1. BaLiSH in P4/nmm: LDA hole mass (harmonic mean over directions) 0.563 m_e, shear modulus (Hill average) 18.19 GPa, Young's modulus (Hill average) 47.06 GPa, elastic constant C11 77.80 GPa, elastic constant C12 61.83 GPa
2. Zn2Cd2Se3Te in Pm: r²SCAN hole mass (harmonic mean over directions) 0.278 m_e
3. Sc$_{3}$Y$_{2}$N$_{5}$ in C2/m: r²SCAN hole mass (harmonic mean over directions) 0.371 m_e
4. TiAg$_{3}$LiSe$_{4}$ in P-43m: TM hole mass (harmonic mean over directions) 0.573 m_e
5. Ga$_{2}$AgLiS$_{4}$ in I-4: SG4 (remark: doubtful) hole mass (harmonic mean over directions) 1.733 m_e
6. RhRbSe$_{2}$ in R3m: TASK hole mass (harmonic mean over directions) 1.226 m_e
7. GaKBr$_{3}$ in C2/m: GGA-PBEsol hole mass (harmonic mean over directions) 1.630 m_e
8. Ba2Sr2AsSe2I in P2/m: rev-vdW-DF2 hole mass (harmonic mean over directions) 0.424 m_e, shear modulus (Hill average) 21.43 GPa, Young's modulus (Hill average) 53.32 GPa, highest zone-centre vibration of the computed cell 148.8 cm⁻¹, Poisson's ratio (Hill average) 0.244, longitudinal speed of sound in a polycrystal 3.708 km/s
9. ZnSnSe$_{2}$ in P6$_{3}$mc: SCAN+rVV10 hole mass (harmonic mean over directions) 0.444 m_e
10. Al2SSe2 in Cm: GGA-PBEsol hole mass (harmonic mean over directions) 0.801 m_e, shear modulus (Hill average) 20.00 GPa, Young's modulus (Hill average) 49.65 GPa, Poisson's ratio (Hill average) 0.241, longitudinal speed of sound in a polycrystal 4.115 km/s
11. Sr$_{2}$AgLi$_{2}$NaS$_{4}$ in Cm: BEEF-vdW hole mass (harmonic mean over directions) 0.758 m_e, energy of mixing from NaLi3Sr2S4 and NaAg3Sr2S4 in the Cm structure 8.237 meV/atom
12. Al$_{3}$PAs$_{2}$ in P3m1: HLE17 hole mass (harmonic mean over directions) 0.337 m_e
13. NbIrSn in F-43m: HSE (remark: doubtful) hole mass (harmonic mean over directions) 0.657 m_e
14. MgSr$_{2}$Te$_{3}$ in P-3m1: GGA-PBEsol hole mass (harmonic mean over directions) 0.308 m_e, shear modulus (Hill average) 21.55 GPa, Young's modulus (Hill average) 54.74 GPa, elastic constant C11 64.02 GPa, elastic constant C12 25.63 GPa
15. PdV$_{2}$CaO$_{8}$ in P-3: TASK hole mass (harmonic mean over directions) 4.092 m_e
16. CdSbP in C2: LAK hole mass (harmonic mean over directions) 0.205 m_e
17. ZrV2O4 in Imma: optPBE-vdW hole mass (harmonic mean over directions) 0.837 m_e, largest spin moment on one atom 2.101 μB
18. ordered LiGaSe$_{0.5}$S$_{1.5}$ in C2: rev-vdW-DF2 hole mass (harmonic mean over directions) 0.555 m_e, energy of mixing from LiGaS2 and LiGaSe2 in the I-42d structure 3.510 meV/atom
19. aluminum monoxycarbide in I-42d: r²SCAN hole mass (harmonic mean over directions) 1.318 m_e
20. ordered Sc$_{0.5}$Ga$_{0.25}$Al$_{0.25}$N in C2/m: GGA-PBEsol hole mass (harmonic mean over directions) 0.602 m_e, shear modulus (Hill average) 133.6 GPa, Young's modulus (Hill average) 334.8 GPa, Poisson's ratio (Hill average) 0.254, longitudinal speed of sound in a polycrystal 8.965 km/s
21. AgCsH$_{4}$N$_{2}$ in Pm: GGA-PBEsol hole mass (harmonic mean over directions) 2.931 m_e
22. B5N4As in I-4: TASK hole mass (harmonic mean over directions) 0.538 m_e
23. BiLaMg$_{2}$O$_{6}$ in R-3: r²SCAN hole mass (harmonic mean over directions) 1.921 m_e
24. Li2Ga2S2TeSe in C2: r²SCAN-L hole mass (harmonic mean over directions) 0.544 m_e